Simulation summary

In4Zn12MgLi12Ge16 (I-43m)
functional: r2SCAN meta-GGA
mean atomic volume: 18.9 Å3/atom

CaAu4Zn2 (I4/mmm)
functional: r2SCAN meta-GGA
formation energy: -0.50 eV atom⁻¹

ScCsTe2 (R-3m), temperature: 900, bands: hse06, carriers: electrons, doping: 19
functional: r2SCAN's bands fitted to HSE06's (with spin-orbit coupling)
energy gap Eg of the band structure used, at the HSE06+SOC level: 1.29 eV

Ti(NO3)4 (P21/c)
functional: r2SCAN+rVV10
magnetic moment: 0.00 μB per atom

Sn2ZrO6 (P42/mnm), temperature: 300
functional: r2SCAN meta-GGA
lattice thermal conductivity along the most conductive direction at room temperature (BTE, r2SCAN): 29.62 W/(m·K)
isotropic average of the lattice thermal conductivity tensor at room temperature without isotopic disorder (phonon Boltzmann equation, r2SCAN meta-GGA): 26.01 W/(m·K)
fractional four-phonon contribution to the inverse lifetime of heat-carrying phonons at room temperature from Boltzmann transport theory at the r2SCAN level: 3.7 %
MFP below which phonons contribute 50% of κ_lat at room temperature (r²SCAN, BTE): 79.4 nm
r2SCAN-BTE κl ∥ a at room temperature: 22.77 W/(m·K)
lattice contribution to the thermal conductivity along b at room temperature (Boltzmann transport, r2SCAN meta-GGA): 22.77 W/(m·K)

KVWO6 (P212121)
functional: r2SCAN meta-GGA
formation energy: -2.44 eV atom⁻¹

NaAuGa2S4 (Cm)
functional: r2SCANh
calculated smallest valence-to-conduction band separation at the same k-point: 3.31 eV
bandgap calculated with spin–orbit coupling (SOC): 3.25 eV
crystallographic density Dx: 4.39 g cm⁻³
E_compound − E_competing phases: 54 meV atom⁻¹

w-boron nitride (P63mc)
functional: r2SCAN, for one domain at 0 K
abs(d33): 1.2 pC/N